{"formula": "In8GeO8", "sg": "Fm-3m", "case": "(100) surface", "xc": "PBEsol", "surface energy σ [J/m2]": 0.54}
{"formula": "(301)-oriented Zn2P2S surface", "sg": "#119", "xc": "r2SCAN", "remark": "perhaps lowered by a distortion", "surface energy σ [J/m2]": 0.70}
{"formula": "(001)-oriented Zn2Al2SnAs4Se surface", "sg": "#119", "xc": "r2SCAN", "surface energy σ [J/m2]": 0.58}
{"formula": "(11-24)-oriented δ-AuSn surface", "xc": "r2SCAN", "surface energy σ [J/m2]": 0.71}
{"formula": "(11-20)-oriented Ba2Pb(TeO3)3 surface", "sg": "#143", "xc": "r2SCAN+rVV10", "surface energy σ [J/m2]": 0.30}
{"formula": "(101)-oriented CoBO3 surface", "sg": "#40", "xc": "r2SCAN", "remark": "may be polar", "surface energy σ [J/m2]": 0.85}
{"formula": "(11-20)-oriented low-temperature phase manganese bismuthide surface", "xc": "r2SCAN", "surface energy σ [J/m2]": 0.71}
{"formula": "(010)-oriented RuBe3 surface", "sg": "#62", "xc": "r2SCAN", "surface energy σ [J/m2]": 2.42}
{"formula": "(111)-oriented elpasolite Cs2KBiF6 surface", "xc": "r2SCAN+rVV10", "remark": "perhaps lowered by a distortion", "surface energy σ [J/m2]": 0.37}
{"formula": "(102)-oriented NdBiBr surface", "sg": "#129", "xc": "r2SCAN+rVV10", "surface energy σ [J/m2]": 0.49}
{"formula": "(102)-oriented Tc2GaAlSi2 surface", "sg": "#99", "xc": "r2SCAN", "remark": "may be polar", "surface energy σ [J/m2]": 2.32}
{"formula": "(10-11)-oriented Re6OsIr surface", "sg": "#164", "xc": "r2SCAN", "surface energy σ [J/m2]": 3.60}
{"formula": "Ba2BiNbO6", "sg": "R-3", "case": "(11-20) surface", "xc": "r2SCAN", "remark": "may be polar", "surface energy σ [J/m2]": 1.10}
{"formula": "Mg2AgB2", "sg": "R-3m", "case": "(01-15) surface", "xc": "r2SCAN", "surface energy σ [J/m2]": 1.16}
{"formula": "(11-22)-oriented K2Cu3Se3 surface", "sg": "#193", "xc": "r2SCAN+rVV10", "surface energy σ [J/m2]": 0.35}
{"formula": "MgNbB4", "sg": "Pmma", "case": "(112) surface", "xc": "r2SCAN", "surface energy σ [J/m2]": 2.45}